First-principles data

We ran HSE06 on NaBiCuTaO6 (R3) and found that its formation energy from the elements is -1.62 eV/atom. When Hg4Se3IF (P-43m) is calculated with r2SCAN+rVV10, the compression modulus is 44 GPa. When trigonal AuCu2CoReGe (#156) is calculated with r2SCAN, the magnetic moment per atom is 0.46 μB per atom. We ran r2SCAN on hexagonal HgTi3C2 (#194) and found that its formation energy from the elements is -0.81 eV/atom. We ran r2SCAN on cubic AlNiFeTi (#216) and found that its max. atomic moment is 1.48 Bohr magnetons, its magnetisation μ0M is 0.00 T, its absolute value of the spin polarization at EF is 0.00 % and its FM stabilisation energy against the most favourable competing order is -20 meV per magnetic atom. We ran PBEsol+DMFT at 600 K with a fixed double counting, paramagnetic on rhombohedral Mn4TiZr (#160) (double counting: fixed, bands: pbesol, kelvin: 600) and found that its band gap of the paramagnetic state from DMFT is 0.0 eV, its ratio of the DMFT effective mass to the band mass is 2.77, its Sommerfeld coefficient γ per formula unit from DMFT is 92.8 mJ/(mol K²), its long-time local moment from DMFT is 1.55 Bohr magnetons and its instantaneous local moment (DFT+DMFT) is 2.58 Bohr magnetons. When GeW2O7 (P-1) is calculated with r2SCAN, the density ρ is 7.07 g/cm³, the decomposition energy ΔEd (compound minus competing phases) is 66 meV atom⁻¹ and the cohesive energy is 6.04 eV/atom. When orthorhombic Y2Ca3Sb4 (#20) is calculated with r2SCAN, the formation energy from the elements is -1.29 eV/atom. When orthorhombic CoSrO2 (#29) is calculated with r2SCAN, the density ρ is 5.10 g/cm³, the decomposition energy ΔEd (compound minus competing phases) is 80 meV atom⁻¹ and the cohesive energy is 5.07 eV/atom. When cubic Cr2WV (#216) is calculated with r2SCAN, the max. atomic moment is 1.95 Bohr magnetons, the magnetisation μ0M is 0.00 T, the absolute value of the spin polarization at EF is 1 % and the FM stabilisation energy against the most favourable competing order is -33 meV per magnetic atom. When tetragonal Zn3O2Te (#139) is calculated with r2SCAN+rVV10, the formation energy from the elements is -1.02 eV/atom. We ran r2SCAN+U on monoclinic Ti3ScO6 (#15) and found that its theoretical minimum direct band gap is 0.89 eV.